Computed values

formula	space group	system	theory	remark	static k value
wolframite-type InVO4	P2/c	-1.5% biaxial strain in the (001) plane	GGA-PBEsol	-	35
ZnSr2O2Cl2	C2/m	-	r2SCAN+D3(BJ)-ATM	-	11
SnSi2Ge3N8	Pm	-	r²SCAN	-	10
CaC4S4	I41/amd	-	r²SCAN	-	8
CaPbF6 (calcium hexafluoroplumbate)	Fm-3m	pressurized to 4 GPa	SG4	-	6
2H-CuYO2	P63/mmc	uniaxial ε_[0001] = +1.6%, ε⊥ = 0	GGA-PBEsol	-	11
AuLaSrSTe2	Cmcm	(001) plane strained biaxially by -1.6%	GGA-PBEsol	doubtful	18
Mg2Na2SbAs	P4mm	periodic 1/1 multilayer	GGA-PBEsol	doubtful	20
OsSi4Sb4	P1	-	GGA-PBEsol	doubtful	25
scheelite-type LuVO4	I41/a	+1% biaxial strain in the (110) plane, other dimensions held	r²SCAN	-	17
TaLi7O6	R3	-2.25% biaxial (11-20) strain at constant perpendicular cell length	GGA-PBEsol	-	12
GaVO4 (gallium vanadate)	Fd-3m	-	GGA-PBEsol	-	12